Calculations on Ca4Sn2TeSe5 in C2/m with MACE-MPA-0 (machine-learned potential) yield a minimum optical phonon frequency ω_min at the Γ point (imaginary modes negative) of 46.12 cm-1.
With DFT-PBEsol, we obtain for CsLiZnF6 in P312 (+3% shear strain between [11-20] and [1-100]) a minimum optical phonon frequency ω_min at the Γ point (imaginary modes negative) of 60.24 cm-1.
Calculations on InGaPBi in P3m1 with WC yield a minimum optical phonon frequency ω_min at the Γ point (imaginary modes negative) of 33.23 cm-1.
With DFT-PBEsol, we obtain for BaErB2O6 in R-3 (remark: doubtful: the cells may be in different spin or electronic states, so their differences needn't come from the stated change) a minimum optical phonon frequency ω_min at the Γ point (imaginary modes negative) of 74.49 cm-1.
Calculations on CuYGe in P63mc with HISS yield a minimum optical phonon frequency ω_min at the Γ point (imaginary modes negative) of 47.08 cm-1.
With DFT (r2SCAN), we obtain for LiTcF6 in Fm-3m a minimum optical phonon frequency ω_min at the Γ point (imaginary modes negative) of -29.90 cm-1.
Calculations on MoPt2 in Immm (-1% uniaxial strain parallel to [100]) with MEAM (force field) yield a minimum optical phonon frequency ω_min at the Γ point (imaginary modes negative) of 84.76 cm-1.
With HISS, we obtain for Ga2Al2As3Sb in C2 (-3% (001) biaxial strain, out-of-plane dimension fixed) a minimum optical phonon frequency ω_min at the Γ point (imaginary modes negative) of 80.28 cm-1.
Calculations on AgPt2Cu in Pmmm with DFT-PBEsol yield a minimum optical phonon frequency ω_min at the Γ point (imaginary modes negative) of 67.20 cm-1.
With DFT-PBEsol, we obtain for SrLaPSe in R3m ((0001) in-plane biaxial strain of -0.8%) a minimum optical phonon frequency ω_min at the Γ point (imaginary modes negative) of 98.34 cm-1.
Calculations on Pt8SnGe in C2/m with DFT-PBEsol yield a minimum optical phonon frequency ω_min at the Γ point (imaginary modes negative) of 48.46 cm-1.
Calculations on LuRuIrGa2 in I-4m2 with hybrid DFT (HSE06) yield a minimum optical phonon frequency ω_min at the Γ point (imaginary modes negative) of 40.16 cm-1.
With SevenNet-l3i5 (machine-learned potential), we obtain for Li3Ga in Fm-3m a minimum optical phonon frequency ω_min at the Γ point (imaginary modes negative) of 176.2 cm-1.
With rVV10, we obtain for SnWMoS6 in Cm (uniaxial ε_[010] = +2%, ε⊥ = 0) a minimum optical phonon frequency ω_min at the Γ point (imaginary modes negative) of 36.23 cm-1.
Calculations on In2Al4N3As3 in P3m1 with DFT-PBEsol yield a minimum optical phonon frequency ω_min at the Γ point (imaginary modes negative) of 34.72 cm-1.
Calculations on SnSc4S7 in P-3m1 with DFT (LDA) yield a minimum optical phonon frequency ω_min at the Γ point (imaginary modes negative) of 22.68 cm-1.
Calculations on CsKS in P42/mmc (in the unit cell of CsRbS) with DFT-PBEsol yield a minimum optical phonon frequency ω_min at the Γ point (imaginary modes negative) of 35.29 cm-1.
Calculations on Cu3TaS2Te2 in Cmm2 (+1.5% uniaxial strain parallel to [010]) with DFT-PBEsol yield a minimum optical phonon frequency ω_min at the Γ point (imaginary modes negative) of 67.98 cm-1, an average electronic part of the relative permittivity of 8.258 and a n_avg (long-wavelength limit, mean over directions) of 2.874.
Calculations on WSTe in P-3m1 with r2SCAN+rVV10 yield a minimum optical phonon frequency ω_min at the Γ point (imaginary modes negative) of 19.12 cm-1.
With hybrid DFT (HSE06), we obtain for ZrRuPdGa in F-43m a minimum optical phonon frequency ω_min at the Γ point (imaginary modes negative) of 141.6 cm-1.
Calculations on Ga2Al2N3As in Cmm2 (in the unit cell of Ga2Al2N3P) with DFT-PBEsol yield a minimum optical phonon frequency ω_min at the Γ point (imaginary modes negative) of 132.6 cm-1.
With DFT-PBEsol, we obtain for aluminum niobate (AlNbO4) in F-43m (P = 6 GPa) a minimum optical phonon frequency ω_min at the Γ point (imaginary modes negative) of -130.7 cm-1, an average electronic part of the relative permittivity of 2.315, a n_avg (long-wavelength limit, mean over directions) of 1.522 and a ne − no of 0.000.
With GFN1-xTB (tight binding), we obtain for Sn2Ge5Si in P3m1 a minimum optical phonon frequency ω_min at the Γ point (imaginary modes negative) of 30.09 cm-1.
Calculations on Cu3VS3Se in R3m (+0.75% uniaxial strain parallel to [11-20]) with DFT (r2SCAN) yield a minimum optical phonon frequency ω_min at the Γ point (imaginary modes negative) of 87.45 cm-1, an average electronic part of the relative permittivity of 7.053 and a n_avg (long-wavelength limit, mean over directions) of 2.656.
With PET-OMAD-S (machine-learned potential), we obtain for Pd2Au2Zn in I4/mmm a minimum optical phonon frequency ω_min at the Γ point (imaginary modes negative) of 74.05 cm-1.
Calculations on CdZn4Se4Te in R3m (at 0.5 GPa) with Stillinger-Weber (force field) yield a minimum optical phonon frequency ω_min at the Γ point (imaginary modes negative) of 36.86 cm-1.
Calculations on Hf2Mn in I4/mmm (in the unit cell of Ta2Mn) with DFT (r2SCAN) yield a minimum optical phonon frequency ω_min at the Γ point (imaginary modes negative) of 107.1 cm-1.
With DFT-PBEsol, we obtain for CdBe2Zn2Se5 in R3m a minimum optical phonon frequency ω_min at the Γ point (imaginary modes negative) of 33.61 cm-1.
With r2SCAN+rVV10, we obtain for Sn2S2SeTe in P3m1 a minimum optical phonon frequency ω_min at the Γ point (imaginary modes negative) of 22.71 cm-1.
Calculations on V4Rh4Ga2BiSb in I-4 (in the unit cell of Nb4Rh4Ga2BiSb) with DFT-PBEsol yield a minimum optical phonon frequency ω_min at the Γ point (imaginary modes negative) of 65.84 cm-1.
Calculations on W2Co3Al in Cmmm with EAM (force field) yield a minimum optical phonon frequency ω_min at the Γ point (imaginary modes negative) of 39.03 cm-1.
Calculations on Cu3BiTe4 in I4/mmm with DFT (r2SCAN) yield a minimum optical phonon frequency ω_min at the Γ point (imaginary modes negative) of -38.44 cm-1.